Simulation summary

- non-crystalline In–Ga–Zn oxide with [In]:[Ga]:[Zn] = 10:1:1, In atom (bonded to 6 O at 2.12 to 2.22 Å), quenched structure 7, no defects: HSE06 on r2SCAN geometries (remark: such values missed their lab check, which had only other elements; a learned potential made the glass) ¹¹⁵In nuclear quadrupole coupling constant (C_Q) 76 MHz